Simulation summary

## InGaZnO₄, recoil event initiated on the oxygen sublattice, layered, Ga/Zn ordering, b < a < c, PKA with 2 Ga and 2 Zn nearest neighbours, 182 atoms, 0 K, fired about 3° off the backward direction of one bond, 62° from the closest bond, 102° from [001], track passing 1.0 Å from the O atom 4.2 Å ahead, one simulation of a 15.7 eV kick
r²SCAN molecular dynamics results
final distance of the struck atom from its site: 3.6 Å